At the rev-vdW-DF2 level, the reaction NH3* → NH2* + H* on Mo(321) precovered with 7.2 Br per nm² (1.11 nm² cell) (remark: not checked against measurements) shows a reaction energy for separately adsorbed reactants and products of -0.87 eV. At the PBEsol + non-self-consistent spin-orbit coupling on rescaled r2SCAN geometries level, a free-standing 3.9 nm thick (100) film of cubic PtAl [P213] (32 atomic layers, both faces Al/Pt-terminated and cut 0.92 Å above the next Al/Pt layer, 300 K, current along the more conductive in-plane <100> axis) (remark: not checked against measurements) shows a ballistic Landauer conductance per unit width at μ − E_F = -0.2 eV of 13.5 G₀/nm, a ballistic Landauer conductance per unit width at μ − E_F = -0.1 eV of 10.5 G₀/nm, a ballistic Landauer conductance per unit width at μ − E_F = +0.1 eV of 8.01 G₀/nm and a ballistic Landauer conductance per unit width at μ − E_F = +0.2 eV of 8.81 G₀/nm. According to optB88-vdW//rev-vdW-DF2, CH3C(CH3)N on Al-terminated NiAl(100) (remark: the same calculation in rev-vdW-DF2 missed its lab check) has a formation energy E_f with respect to gaseous CH4, NH3 and H2 of 0.87 eV. According to r2SCAN on HSE06 geometries, S on O's site next to S on O's site in monoclinic HfO2 [P21/c] (charge +1, spin 1/2, on the O site with 3 Hf at a mean 2.08 Å and the O site with 3 Hf at a mean 2.08 Å, about C1 symmetry, nucleus: S with 3 Hf at 2.42 to 2.60 Å, 1 S at 2.54 Å and 4 O at 2.60 to 2.78 Å, part of the defect and with the most spin) (remark: this charge is never the stable one; the isotropic part lacks core polarization) has an isotropic ³³S hyperfine constant of 45.2 MHz and a dipolar part T of the ³³S hyperfine tensor (A∥ = A_iso + 2T) of 51.9 MHz. At the HSE06 on r2SCAN geometries level, an O atom (bonded to 3 Ga; 3.31 Å from the defect) at an O vacancy holding one H (charge +1; as H on metal; the missing O was bonded to 3 Ga; nearest metals Ga at 1.9 Å, Ga at 2.0 Å, Ga at 2.4 Å, Ga at 2.8 Å and Ga at 3.6 Å) in glassy Ga2O3 (remark: such values missed their lab check; a learned potential made the glass) shows a ¹⁷O quadrupolar coupling constant C_Q of 6.69 MHz. According to DFT-HSE06, W on In's site in InGaZnO4 [P2/m] (Ga and Zn ordered in rows, charge +1, spin 1, on the In site with 6 O at a mean 2.19 Å, about C2h symmetry, nucleus: O with 1 Ga at 1.99 Å, 1 W at 2.12 Å and 2 In at 2.24 Å, 2.12 Å from the atom with the most spin, mean of 2 alike) (remark: sensitive to the k-mesh) has an isotropic hyperfine parameter a for ¹⁷O of 0.45 MHz, a ¹⁷O anisotropic hfi parameter (A∥ − a)/2 of 1.73 MHz, a ¹⁷O quadrupole coupling constant of 1.61 MHz, a nuclear quadrupole coupling asymmetry η of 0.54, a Voronoi atomic spin population ρ of 0.058 electrons and a p-orbital spin population in the atom's PAW sphere of -0.002 electrons. According to DFT-r2SCAN, C on Si's site next to vanadium (V, which isn't a vacancy) on Si's site in 4H-SiC [P63mc] (4H polytype, charge -1, C1 symmetry, local vibrational mode: the 5th highest of 5 found about its light atoms, mostly of atoms other than the defect's C, in a phonon gap) (remark: its lab check passed, but had no case like this; the defect has a further local mode, which wasn't calculated) has an ω_harm of 665 1/cm and a harmonic frequency with ¹³C substituted for ¹²C at the defect C atom of 663 1/cm. At the DFT-r2SCAN level, the nitrogen–vacancy complex (N_O–V_O) in zincite (ZnO) (charge +2, Cs symmetry, atom: the defect's N, with 4 Zn as neighbours) shows an ω_E (stiffest axis, all other atoms clamped) of 631 1/cm, an Einstein wavenumber along the intermediate principal axis (all other atoms fixed) of 472 1/cm and a lowest vibrational wavenumber from the single-atom partial Hessian (all other atoms frozen) of 423 1/cm. At the HSE06 on r2SCAN geometries level, an In atom (neighbours O at 2.11, 2.14, 2.16, 2.24, 2.34 and 2.36 Å; nearest metal Ga at 3.14 Å; 3.28 Å from the defect) at interstitial H (charge +1; as a hydroxyl; nearest metals Ga at 2.3 Å, Ga at 2.5 Å, In at 2.8 Å, Ga at 2.8 Å and In at 3.3 Å) in In-Ga-O in the amorphous phase (In:Ga at. ratio 1:5) (remark: such values missed their lab check, which had only other elements; a learned potential made the glass; includes a lasting rearrangement of the glass) shows a quadrupole coupling constant C_Q of ¹¹⁵In of 259 MHz and an asymmetry parameter of the nuclear quadrupole interaction of 0.79. According to DFT-r2SCAN, O on Sb's site in AlSb [F-43m] (charge +1, O relaxed off the site) has an off-centre shift of oxygen relative to the lattice site of 0.94 Å. At the DFT-r2SCAN level, a Zn atom (bonded to 4 O; 3.79 Å from the defect) at an O vacancy (charge +2; the missing O was bonded to 1 In, 1 Ga and 2 Zn; nearest metals Ga at 2.0 Å, Zn at 2.1 Å, Zn at 2.5 Å, In at 2.7 Å and Ga at 3.5 Å) in amorphous In-Ga-Zn-O (In:Ga:Zn = 1:3:2) (remark: not checked against measurements; a learned potential made the glass; includes a lasting rearrangement of the glass; without the cell's charged background, about 0.2 eV higher per unit of positive charge; with the core hole its sign may differ) shows an initial-state ΔBE(Zn 1s) vs. the Zn mean in the defect-free film of -0.16 eV and a Zn 1s binding energy shift without final-state effects, relative to the same atom in the absence of the defect of 0.07 eV. According to rev-vdW-DF2, Hf(NH2)(HF)F2* formation from Hf(NH3)F3* on Hf/N-terminated HfN(100) has a transition-state N–H bond length for the bond being broken of 3.02 Å, a forming F-H bond distance at the TS of 0.95 Å, a TS imaginary mode frequency with a frozen slab (absolute value) of 155 1/cm, a q_ads(TS), net Bader charge of -0.54 e and a ZPE correction to E_a,fwd of -0.07 eV. According to DFT-PBEsol, Mg-substituted BaTiO3 perovskite (1 Mg replacing Ti, 1 O vacancy, 8-f.u. cell) (lowest arrangement found, stress-free, space group Cm) (remark: not checked against measurements) has a lowest non-acoustic phonon frequency at the gamma point (39-atom cell, LO-TO splitting omitted) of 92 1/cm and a max. optical phonon freq. at Γ (39-atom cell, no NAC) of 852 1/cm. At the r2SCAN+rVV10 level, the band of the antisymmetric deformation of CH3 bonded to Pt (mixed with the antisymmetric deformation of CH3 bonded to C; antisymmetric deformation of CH3 bonded to Ir; 5 modes per cell) at the reacting site after the step Pt(MeCp)Me3 → Pt(MeCp)Me2* + Me* on pristine Ir(111) slab (1.0 nm² cell) (remark: other bonds also changed, which the equation doesn't show; the product may have lower forms) shows a relative contribution of the named vibration to the band of 70 %. At the optB88-vdW//rev-vdW-DF2 level, the reaction Ru(CH2CHCHCH2)(PhEt)* → Ru(CH2CHCHCH)(PhEt)* + H* on Ru(0001) (PhEt: ethylbenzene) (remark: this method puts whole depositions too far uphill; a bond is so stretched that an adsorbate may be little more than its pieces) shows a reaction energy for separately adsorbed reactants and products of -0.70 eV. According to RPBE at r2SCAN's lattice, the platinum–lithium complex (Pt_Si–Li_i) in c-Si (charge +1, C3v symmetry) (remark: the ground state's spin is unsure) has a ⟨d(Li–Si)⟩ (defect Li, 3 neighbors, 64-site cell, 1 k-point) of 2.433 Å. At the G0W0@ωB97X-D3(BJ)//ωB97X-D3(BJ) level, gaseous SiH3(NC4H8) (name: (pyrrolidino)silane) shows a binding energy of occupied level 13 counted down from the HOMO, degenerate levels counted once of 18.1 eV, a binding energy of occupied level 14 counted down from the HOMO, degenerate levels counted once of 19.3 eV and a binding energy of occupied level 15 counted down from the HOMO, degenerate levels counted once of 19.8 eV. According to r2SCAN ΔSCF on r2SCAN+rVV10 geometries, a surface Pt atom (bonded to 9 Pt, and to I of the adsorbate; level with the adsorbate-free surface's top heavy atom; one of 6 alike) beside reacted SiH2I2 (split into SiH (on Pt), H (on Pt) and 2 × I (on Pt)) on pristine platinum (111) substrate (coverage 0.94 per nm²) (remark: its lab check passed, but had no case like this; other products may be lower) has a binding energy of the Pt 4f7/2 photoemission line (zero at the Fermi level, calibrated using one measured line) of 71.00 eV, a Pt 4f7/2 chemical shift referenced to the substrate's own Pt 4f7/2 line of -0.06 eV, an initial-state contribution to the Pt 4f7/2 core-level shift relative to the substrate peak of -0.20 eV and a screening component of the substrate-referenced platinum 4f7/2 binding-energy shift of 0.14 eV. According to DFT-HSE06, interstitial carbon near the interface between amorphous Al2O3 and the underlying amorphous InGaZn4O7 (5.7 Å into the amorphous InGaZn4O7 from interface 2, bonded to 3 O at charge +4, bonded to 1 In + 2 O at charge +2) (remark: one site in one model; one charge is only metastable; the glass itself may hold the carrier; includes a wider rearrangement of the stack; not converged with the cell's size; an unsure charge correction; its depth differs with its charge; this method missed its lab check) has a +4/+2 CTL referenced to the VBM of amorphous InGaZn4O7 of 2.65 eV, an E_c − E(+4/+2), amorphous InGaZn4O7 of -0.17 eV, a +4/+2 CTL referenced to the VBM of amorphous Al2O3 of 2.91 eV and an E_c − E(+4/+2), amorphous Al2O3 of 2.53 eV. At the HSE06 on r2SCAN geometries level, a Zn atom (bonded to 5 O at 1.99 to 2.20 Å) in Ga-Zn-O in the amorphous phase (Ga:Zn at. ratio 2:1) (defect-free, quenched sample 5) (remark: such values missed their lab check; a learned potential made the glass) shows a ⁶⁷Zn quadrupole coupling constant (C_Q) of -11.6 MHz. At the r2SCAN+rVV10 level, an initially bare α-MoO3(010) slab carrying 7.0 adsorbed HCl per nm² (1.29 nm² cell) (remark: a rebuilt layer, which a real surface needn't reach; from a provisional projection; the slab may be too thin) shows a mean ICOHP for H-O pairs where the added H binds to 1 O of -8.64 eV and a mean H-O bond order (ICOBI) for added H bonded to 1 O of 0.67. According to HSE06 on r2SCAN geometries, an O atom (bonded to 3 In and 1 Ga at 1.82 to 2.52 Å) in amorphous In-Ga-Zn-O (In:Ga:Zn = 3:2:1) (defect-free, quenched sample 4) (remark: such values missed their lab check; a learned potential made the glass) has a ¹⁷O quadrupolar coupling constant C_Q of 3.72 MHz. At the HSE06 on r2SCAN geometries level, an O atom (bonded to 4 In at 2.13 to 2.34 Å) in In-Zn-O in the amorphous phase (In:Zn at. ratio 1:1) (defect-free, quenched sample 6) (remark: such values missed their lab check; a learned potential made the glass) shows a ¹⁷O quadrupolar coupling constant C_Q of -3.05 MHz. At the rev-vdW-DF2//r2SCAN+rVV10 level, the reaction Si2H5* → SiH2* + SiH3* (decomposition of an adsorbed fragment; the group's SiH3 moves to a surface Ge atom that is bonded to its site, and its Si atom bonds to a surface Ge atom that is bonded to its site) at neighbouring atoms of two dimers in one row (Ge-Si2H5 and Ge-H) on clean Ge(001)-(2×1) apart from the reaction site (2.56 nm² cell) (remark: not checked against measurements; a state with two lone dangling bonds may have a lower, spin-polarized form) shows an energy of the products relative to the reactants of 0.05 eV. According to r2SCAN ΔSCF, the gallium–vacancy complex (Ga_Sb–V_Sb) in zinc-blende GaSb [F-43m] (charge -1, atom: Ga with 4 Ga at 2.41 to 2.47 Å, part of the defect) (remark: such values missed their lab check, which had only other elements; one k-point can split like atoms by about 0.3 eV) has a ΔE_B(Ga 2p) relative to the perfect crystal of -1.34 eV, an initial-state contribution to the Ga 2p core-level shift relative to the perfect crystal of -1.11 eV and a core-hole screening component of the gallium 2p XPS chemical shift vs. the defect-free crystal of -0.23 eV. According to binary-encounter-Bethe (BEB) theory on Hartree-Fock orbitals with an ωB97M-V threshold, gaseous YCl3(thf) (name: trichloro(tetrahydrofuran)yttrium) (remark: not checked against measurements) has a maximum total ionisation cross section by electron impact of 23.5 Å² and an electron energy at which the ionization cross section peaks of 76 eV. According to transition-state theory with Eckart tunneling on PW6B95-D3(BJ)//ωB97X-D3(BJ), the gas-phase abstraction from the scandium complex Sc(N(CH3)2)3 by OH, yielding Sc(CH3NCH2)(N(CH3)2)2 and H2O (remark: not checked against measurements; in ωB97M-V at 300 °C it's limited by collisions, so only an upper bound; overstated, as the saddle lies below the reactants; the pair may be trapped as a complex) has a log10 of the bimolecular rate constant in cm³/(molecule·s) at 100 °C (high-pressure limit) of -9.3, a log10 of the bimolecular rate constant in cm³/(molecule·s) at 200 °C (high-pressure limit) of -9.2, a log10 of the bimolecular rate constant in cm³/(molecule·s) at 300 °C (high-pressure limit) of -9.2 and a log10 of the bimolecular rate constant in cm³/(molecule·s) at 400 °C (high-pressure limit) of -9.1. According to ωB97M-V/SMD//B3LYP-D4, the intermediate in the aqueous cleavage of the Si-O bond of Si(OH)3-OSi(NH2)3 (a cluster model of silicon oxynitride) by OH⁻ (3 further explicit waters, etchant at 1 mol/L, associative path; at this point: adduct) has a WBI(Si–O_leaving) of 0.49, an IAO partial charge of the central Si of 1.85 e and a leaving O atom charge (IAO) of -1.01 e. At the r2SCAN+rVV10 level, the reaction Te-O + HF → Te-F + H-O of one molecule with one Te-O bond in TeO2 with an amorphous structure (at one 1.91 Å bond picked as typical, with the attacked Te bonded to 3 O, and the leaving O to 2 Te at an angle of 131° to the bond) (remark: this method missed its lab check on reaction energies; a learned potential made the glass; the molecule splits at another bond first; the attacked bond doesn't fully break) shows a reaction energy ΔE referenced to the isolated molecule and the bare glass, negative if favorable of -0.25 eV. According to HSE06 ΔSCF on r2SCAN+rVV10 geometries, a C atom (in CH3; bonded to 3 H, and to C of the surface) of reacted AlMe2Cl (split into CH3AlCl (on O) and C2H6 (with CH3 from the slab, with no bond to the surface)) on α-cristobalite SiO2(101) slab carrying 4.9 OCH3 per nm² of surface (coverage 0.61 per nm²) (remark: not checked against measurements; other products may be lower) has a C 1s core-level shift with respect to C bound to 3 H and Al in gaseous dimethylaluminum chloride of -0.94 eV. At the PBE0-D3(BJ)//ωB97X-D3(BJ) level, gaseous YCl2(OSiMe3) (name: dichloro(trimethylsiloxo)yttrium) (remark: not checked against measurements) shows a VIE of 9.78 eV, an adiabatic ionisation energy of 9.01 eV, an EA (vertical) of 1.10 eV, an EA_adiab of 1.23 eV and a vertical detachment energy of the anion of 1.50 eV. At the HSE06+D3(BJ)//r2SCAN+rVV10 level, Re_2 cluster on the clean AlN(10-10) surface (lowest form found, unreacted with the surface) (remark: the same calculation in r2SCAN+rVV10 missed its lab check) shows a per-atom dissociation energy of the supported cluster into isolated adatoms of 1.56 eV, a ΔE for detaching one adatom to infinite separation on the surface of 3.11 eV and a per-atom atomization energy of the supported cluster, to free atoms and the bare surface of 4.15 eV.